amorphous InGaZnO4 quenched at 3 K/ps, O atom (bonded to 2 In and 1 Ga at 1.85 to 2.19 Å), quenched structure 1, no defects; r2SCAN with semicore states (remark: such values missed their lab check; a learned potential made the glass); quadrupole coupling C_Q of ¹⁷O 3.74 MHz
diamond cubic Si [Fd-3m], Bi on Si's site next to interstitial Si, charge +1, Cs symmetry, atom: the defect's Si, with 6 Si and 1 Bi as neighbours; RPBE at r2SCAN's lattice; single-atom (Einstein) wavenumber (stiffest axis, with all other atoms held, 64-site cell, one k-point) 307 cm-1
aqueous equilibrium [Ce(H2O)9]⁴⁺ + F⁻ ⇌ [CeF(H2O)7]³⁺ + 2 H2O; ωB97M-V/SMD//B3LYP-D4 with 12 explicit outer waters (remark: this method missed its lab check; the method's mean absolute error on like measurements is 1.8 log units); log10 of the binding constant at 25 °C 6.3; standard Gibbs energy of reaction at 25 °C -35.8 kJ/mol
a free-standing (001) film of 6 cation layers cut from polar orthorhombic (Pca21) HfO2, polar axis c, at -3% biaxial strain, bare, faces named by its polarization as cut; r2SCAN on r2SCAN+rVV10 geometries (remark: not checked against measurements; the film left that phase as it relaxed, and what it became depends on the search); excess energy per surface area (mean of both faces, relative to the equally strained crystal) 1.557 J/m²; energy relative to the bulk monoclinic (P21/c) phase without strain 576.2 meV per cation; vacuum level at the polarization's positive face minus that at its negative face -0.01 eV
reaction MoO2Cl2(g) + 3/8 (CH3)2NNH2(g) → Mo(s) + 3/4 CO2(g) + 3/8 N2(g) + 2 HCl(g) + 1/2 H2O(g); r2SCAN+rVV10//rev-vdW-DF2 (remark: this method missed its lab check, putting depositions too far uphill); electronic reaction energy 1.40 eV; reaction free energy with each gas at 1 bar (200 °C) -0.20 eV; reaction free energy with each gas at 1 bar (300 °C) -0.49 eV; reaction free energy with each gas at 1 bar (400 °C) -0.78 eV
gaseous ReCp(CO)2(NMe3); PBE0-D3(BJ); dipole moment 5.93 D; HOMO energy -5.38 eV; calculated HOMO-LUMO gap 4.92 eV; zero-point energy 594.1 kJ/mol; standard entropy at 298 K 500 J/(mol K); harmonic wavenumber of the strongest infrared band 1960 cm-1
gaseous PH2F, name: fluorophosphine; CCSD(T)//ωB97X-D3(BJ); vertical ionization energy 10.69 eV
clean (0001) surface of ruthenium, Hf(NO3)4 adsorbed on a full inhibitor layer of acetic acid (bound by AcOH → C2H3O2* + ½ H2; 7.6 per nm²), in-plane cell area 1.57 nm²; transition-state theory on optB88-vdW//r2SCAN+rVV10 (remark: not checked against measurements; the adsorbed precursor is ionized, so this holds only at about one per cell; with estimated vibrations); Arrhenius activation energy of molecular desorption (250 °C) 0.96 eV; log10 of the rate constant of molecular desorption in s⁻¹ (150 °C) 6.2; log10 of the rate constant of molecular desorption in s⁻¹ (250 °C) 8.4; log10 of the rate constant of molecular desorption in s⁻¹ (350 °C) 9.9
bare W(110), reaction [C4H12NSi]* + HfCp(NMe2)3 → NMe2* + [C4H12NSi]Hf(C5H5)(NMe2)2* (HfCp(NMe2)3 = (cyclopentadienyl)tris(dimethylamido)hafnium) at a full inhibitor layer of bis(dimethylamino)dimethylsilane (bound by SiMe2(NMe2)2 → SiC4H12N* + C2H6N*; 1.3 per nm²), 1.48 nm² cell; r2SCAN+rVV10 (remark: not checked against measurements; from a constrained structure, not a true saddle); transition-state energy (relative to the separated reactants) 3.18 eV; activation barrier (from the adsorbed state) 3.94 eV
bare Si(100), with buckled dimers (p(2×2)) versus methylated amorphous SiO2 (a model of SiOCH), with 2.8 Si-CH3 and 1.4 OH per nm², initial uptake of GeH4 with no inhibitor, precursor pressure at the surface 10 Pa; transition-state theory on r2SCAN+rVV10 (no better than guessing on published processes) (remark: this method missed its lab check on sticking probabilities; first steps on ideal surfaces, not a film's selectivity; one patch of a glass that a learned potential made; the slab may have a lower form; this approach missed its lab check on selectivity; uptake on bare Si may be too low); log10 of the uptake rate on bare Si over that on SiOCH (400 °C) 13.4; log10 of the uptake rate on bare Si over that on SiOCH (500 °C) 11.6; log10 of the uptake rate on bare Si over that on SiOCH (600 °C) 10.0
β-Si3N4(0001) surface with 6.0 NH2/nm² and 6.0 NH/nm², reaction N-H* + SiHCl3 → N-SiHCl2* + HCl (first ligand exchange), in-plane supercell area 1.50 nm²; rev-vdW-DF2//r2SCAN+rVV10 (remark: not checked against measurements); reaction energy (from the separated reactants to the separated products) -0.15 eV; reaction energy (from the separated reactants to the adsorbed products, before desorption) -0.66 eV; desorption energy of the gaseous product 0.51 eV
amorphous In2O3, In atom (bonded to 6 O at 2.10 to 2.59 Å), defect-free, quenched sample 3; LAK on r2SCAN geometries (remark: such values missed their lab check, which had only other elements; a learned potential made the glass); quadrupole coupling C_Q of ¹¹⁵In -257 MHz
rutile GeO2 [P42/mnm, tetragonal], substitutional aluminum on the germanium site (AlGe), charge 0, spin 1/2, about Cs symmetry, nucleus: Ge with 6 O at 1.83 to 2.02 Å, 2.02 Å from the atom with the most spin; DFT-HSE06 (remark: the isotropic part lacks core polarization); isotropic ⁷³Ge hyperfine coupling a 5.31 MHz; axial ⁷³Ge hyperfine coupling b (A∥ = a + 2b) 0.18 MHz
amorphous SiO2 surface with an OH density of 4.1 nm⁻², reaction [C4H9O3P]H* + HfI4 → [C4H9O3P]HfI3* + HI at a full inhibitor layer of butylphosphonic acid (bound by BuPO3H2 + OH* → PC4H10O3* + H2O; 3.4 per nm²), 1.45 nm² periodic slab, gas held at 10 Pa; transition-state theory on rev-vdW-DF2//r2SCAN+rVV10 (remark: not checked against measurements; one patch of a glass that a learned potential made; the slab has a lower form; with estimated vibrations); Arrhenius activation energy of the reaction from the adsorbed state (250 °C) 0.14 eV; log10 of the rate constant of the reaction from the adsorbed state in s⁻¹ (250 °C) 11.7; log10 of the reaction probability per collision (250 °C) 0.0
Au [Fm-3m, cubic], Cd substituting for Au at the unstable stacking fault for 1/6[11-2] slip on (111); PBEsol on r2SCAN geometries (remark: not checked against measurements); segregation energy (on the site nearest the fault plane, negative if bound) -0.032 eV
amorphous In-Ga-Zn-O (In:Ga:Zn = 2:3:1), In atom (neighbours O at 2.10, 2.12, 2.14, 2.17 and 2.23 Å; nearest metal Ga at 3.15 Å; 2.13 Å from the defect) at an O vacancy (charge +1; the missing O was bonded to 1 In and 2 Ga; nearest metals Ga at 1.7 Å, In at 2.1 Å, Ga at 2.3 Å, Ga at 3.2 Å and Ga at 3.7 Å); HSE06 on r2SCAN geometries (remark: not checked against measurements; a learned potential made the glass; this method's Ga and In couplings were 30 to 70% too small in two measured radicals; the isotropic part lacks core polarization; this form is never the stable one in HSE06); isotropic ¹¹⁵In hyperfine coupling 380 MHz; principal ¹¹⁵In hyperfine value (smallest in size) 355 MHz; principal ¹¹⁵In hyperfine value (middle in size) 357 MHz; principal ¹¹⁵In hyperfine value (largest in size) 428 MHz
gaseous Ta(NtBu)F2, name: (tert-butylimido)difluorotantalum; ωB97X-D3(BJ); Hirshfeld charge on the Ta atom 0.75 e; Hirshfeld charge on the tert-butylimido ligand -0.24 e; Hirshfeld charge on each F atom -0.25 e; Hirshfeld spin population on the Ta atom 0.99; Hirshfeld spin population on the tert-butylimido ligand -0.01; Hirshfeld spin population on each F atom 0.01
adsorbed CH2NH2 on Si-terminated NiSi2(111); r2SCAN+rVV10//rev-vdW-DF2 (remark: the same calculation in rev-vdW-DF2 missed its lab check); formation energy (against CH4(g), NH3(g) and H2(g)) 0.58 eV
non-crystalline In-Ga oxide of metal composition In:Ga = 2:1, O atom (bonded to 3 In; 3.95 Å from the defect) at interstitial H (charge -1; as H on metal; nearest metals Ga at 1.5 Å, Ga at 2.6 Å, Ga at 2.9 Å, In at 2.9 Å and In at 3.3 Å); HSE06 on r2SCAN geometries (remark: such values missed their lab check; a learned potential made the glass; usually not the lowest form at this charge; includes a lasting rearrangement of the glass); quadrupole coupling C_Q of ¹⁷O 5.36 MHz
Rh [Fm-3m, cubic], B step edge (close-packed, triangular microfacet) on the (111) face, unreconstructed, monatomic step, from vicinal (775), terrace width 14.6 Å; DFT-PBEsol (remark: such dipoles came out smaller than the few measured ones); step dipole moment per period (positive if it lowers the work function) 0.193 D
CN/NiSi(111), Ni/Si-terminated surface, slab cell with a surface area of 1.16 nm²; rev-vdW-DF2; work function (0.9 per nm²) 4.94 eV; mean Bader charge per adsorbate (0.9 per nm²) -2.00 e; work function (3.5 per nm²) 6.18 eV; mean Bader charge per adsorbate (3.5 per nm²) -1.42 e; work function (5.2 per nm²) 6.66 eV; mean Bader charge per adsorbate (5.2 per nm²) -1.44 e
the gas-phase reaction SiH2Me2 + NH3 → SiH2Me(NH2) + CH4; CCSD(T)//PBE0-D3(BJ); reaction enthalpy at 298 K -52.6 kJ/mol
free-standing (011) slab of polar orthorhombic (Pca21) Hf0.5Zr0.5O2 with 6 cation layers, polarization along the c axis, alternating Hf/Zr layers, OH⁻ added to the positive side and H⁺ to the negative side, 1 of each per 37 Å² surface cell; r2SCAN+rVV10 (remark: not checked against measurements); change from the bulk in the spacing between cation layers 1 and 2 (counted from the polarization's positive face) -23.0 %; change from the bulk in the spacing between cation layers 2 and 3 (counted from the polarization's positive face) 12.1 %; change from the bulk in the spacing between cation layers 3 and 4 (counted from the polarization's positive face) -4.2 %; change from the bulk in the spacing between cation layers 4 and 5 (counted from the polarization's positive face) 6.3 %; change from the bulk in the spacing between cation layers 5 and 6 (counted from the polarization's positive face) -10.8 %
adsorbed SiCl4 on bare Ag(111), coverage 0.87 per nm², reacted: split into SiCl3 (on Ag) and Cl (on Ag), 1 Si-Cl bond opened; rev-vdW-DF2 (remark: the same calculation in r2SCAN+rVV10 missed its lab check; other products may be lower); reactive adsorption energy from the gas (negative if exothermic) -0.51 eV